Computed values

At the r2SCAN level, the (110) surface of α-elemental iron (slab: large) shows an adsorption energy E_ads of H at the r2SCAN level of -0.78 eV, an adsorption energy E_ads of N at the r2SCAN level of -1.27 eV and a r2SCAN adsorption energy of H relative to that of N of 0.489 eV.
At the r2SCAN level, the (0001) surface of AuLaGe (space group P6_3mc) (slab: large) shows an adsorption energy E_ads of H at the r2SCAN level of -1.01 eV.
At the r2SCAN level, the (001) surface of Li2SrCoO4 (space group I-42m) shows an adsorption energy E_ads of H at the r2SCAN level of -1.14 eV, an adsorption energy E_ads of S at the r2SCAN level of 0.18 eV and a r2SCAN adsorption energy of H relative to that of S of -1.32 eV.
According to r2SCAN, the (001) surface of Ti2MoAu (space group P4/mmm) has an adsorption energy E_ads of H at the r2SCAN level of -0.95 eV, an OH adsorption energy using the regularized-restored SCAN (r²SCAN) functional of -1.873 eV and an atomic hydrogen adsorption energy minus OH adsorption energy from the r²SCAN meta-GGA of 0.92 eV.
According to r2SCAN, the (311) surface of YMgCu4 (space group F-43m) has an adsorption energy E_ads of H at the r2SCAN level of -0.78 eV, a CH3 adsorption energy using the regularized-restored SCAN (r²SCAN) functional of 0.03 eV and an atomic hydrogen adsorption energy minus CH3 adsorption energy from the r²SCAN meta-GGA of -0.81 eV.
According to r2SCAN, NbMo4 (space group I4/mmm) (slab: large) has an adsorption energy E_ads of H at the r2SCAN level of -0.91 eV, an OH adsorption energy using the regularized-restored SCAN (r²SCAN) functional of -1.666 eV and an atomic hydrogen adsorption energy minus OH adsorption energy from the r²SCAN meta-GGA of 0.76 eV.
At the r2SCAN level, the (100) surface of Zr3ScN4 (space group Pm-3m) shows an adsorption energy E_ads of H at the r2SCAN level of -0.37 eV, an OH adsorption energy using the regularized-restored SCAN (r²SCAN) functional of -1.871 eV and an atomic hydrogen adsorption energy minus OH adsorption energy from the r²SCAN meta-GGA of 1.50 eV.
At the r2SCAN level, the (010) surface of PdNbB (space group Cmcm) shows an adsorption energy E_ads of H at the r2SCAN level of -0.501 eV.